RPBE gives LiNbO₃ (R3c) (LiNbO₃ structure, strained along the (10-10) normal, in-plane lattice vectors fixed) (remark: not checked against measurements; the functionals may not fail in the same way) an ideal strength with lateral strains fixed at zero (first peak in true stress) of 4.28 GPa and a nominal tensile strain at the stress maximum of 4.5 %.
DFT-r2SCAN gives C (Fd-3m) (under uniaxial strain perpendicular to (100), in-plane lattice parameters fixed) (remark: not checked against measurements; in r2SCAN an instability sets in before the peak) an ideal strength with lateral strains fixed at zero (first peak in true stress) of 235.1 GPa, a nominal tensile strain at the stress maximum of 39 % and a ratio of theoretical strength to longitudinal modulus of 0.211.
DFT-PBEsol gives AsGa (F-43m) (under uniaxial strain perpendicular to (100), in-plane lattice parameters fixed) (remark: not checked against measurements) an ideal strength with lateral strains fixed at zero (first peak in true stress) of 18.4 GPa and a nominal tensile strain at the stress maximum of 33 %.
DFT-r2SCAN predicts that GaN (P6₃mc) (WZ, uniaxial strain ⊥ (0001), laterally clamped) (remark: not checked against measurements) has an ideal strength with lateral strains fixed at zero (first peak in true stress) of 33.4 GPa, a nominal tensile strain at the stress maximum of 13 % and a ratio of theoretical strength to longitudinal modulus of 0.084.
RPBE predicts that W (Im-3m) (under uniaxial strain perpendicular to (110), in-plane lattice parameters fixed) (remark: not checked against measurements; in r2SCAN an instability sets in before the peak) has an ideal strength with lateral strains fixed at zero (first peak in true stress) of 50.0 GPa and a nominal tensile strain at the stress maximum of 27 %.
DFT-PBEsol predicts that Al (Fm-3m) (under uniaxial strain perpendicular to (100), in-plane lattice parameters fixed) (remark: not checked against measurements; in r2SCAN an instability sets in before the peak) has an ideal strength with lateral strains fixed at zero (first peak in true stress) of 13.2 GPa and a nominal tensile strain at the stress maximum of 33 %.
DFT-r2SCAN predicts that Si (Fd-3m) (in uniaxial strain normal to (110), lateral lattice held) (remark: not checked against measurements) has an ideal strength with lateral strains fixed at zero (first peak in true stress) of 23.2 GPa, a nominal tensile strain at the stress maximum of 27 % and a ratio of theoretical strength to longitudinal modulus of 0.117.
DFT-r2SCAN gives InP (F-43m) (under uniaxial strain perpendicular to (100), in-plane lattice parameters fixed) (remark: not checked against measurements) an ideal strength with lateral strains fixed at zero (first peak in true stress) of 19.4 GPa, a nominal tensile strain at the stress maximum of 39 % and a ratio of theoretical strength to longitudinal modulus of 0.198.
RPBE predicts that Cu (Fm-3m) (under uniaxial strain perpendicular to (111), in-plane lattice parameters fixed) (remark: not checked against measurements; in r2SCAN an instability sets in before the peak) has an ideal strength with lateral strains fixed at zero (first peak in true stress) of 18.9 GPa and a nominal tensile strain at the stress maximum of 21 %.
RPBE gives LiTaO3 (R3c) (LiNbO3-type structure, in uniaxial strain normal to (0001), lateral lattice held) (remark: not checked against measurements; in r2SCAN an instability sets in before the peak) an ideal strength with lateral strains fixed at zero (first peak in true stress) of 22.9 GPa and a nominal tensile strain at the stress maximum of 21 %.
DFT-r2SCAN gives CoSi₂ (Fm-3m) (fluorite-type structure, in uniaxial strain normal to (110), lateral lattice held) (remark: not checked against measurements; in r2SCAN an instability sets in before the peak) an ideal strength with lateral strains fixed at zero (first peak in true stress) of 33.0 GPa, a nominal tensile strain at the stress maximum of 24 % and a ratio of theoretical strength to longitudinal modulus of 0.103.
DFT-r2SCAN gives Ge (Fd-3m) (under uniaxial strain perpendicular to (100), in-plane lattice parameters fixed) (remark: not checked against measurements) an ideal strength with lateral strains fixed at zero (first peak in true stress) of 18.3 GPa, a nominal tensile strain at the stress maximum of 30 % and a ratio of theoretical strength to longitudinal modulus of 0.147.
DFT-r2SCAN gives O₂Si (P3₁21) (α-quartz structure, uniaxial strain perpendicular to the (0001) plane, in-plane lattice parameters fixed) (remark: not checked against measurements; another distortion may set in much earlier; the crystal gives way abruptly) an ideal strength with lateral strains fixed at zero (first peak in true stress) of 62.6 GPa and a nominal tensile strain at the stress maximum of 42.8 %.
RPBE predicts that SiC (P63mc) (4H polytype, in uniaxial strain normal to (0001), lateral lattice held) (remark: not checked against measurements) has an ideal strength with lateral strains fixed at zero (first peak in true stress) of 42.7 GPa and a nominal tensile strain at the stress maximum of 15 %.
RPBE gives NiSi (Pnma) (MnP-type structure, axes b < a < c, in uniaxial strain normal to (100), lateral lattice held) (remark: not checked against measurements; not well converged with the k-mesh, so an early peak may not be real) an ideal strength with lateral strains fixed at zero (first peak in true stress) of 24.9 GPa and a nominal tensile strain at the stress maximum of 21 %.
DFT-r2SCAN gives Ir (Fm-3m) (under uniaxial strain perpendicular to (111), in-plane lattice parameters fixed) (remark: not checked against measurements; in r2SCAN an instability sets in before the peak) an ideal strength with lateral strains fixed at zero (first peak in true stress) of 53.7 GPa, a nominal tensile strain at the stress maximum of 18 % and a ratio of theoretical strength to longitudinal modulus of 0.072.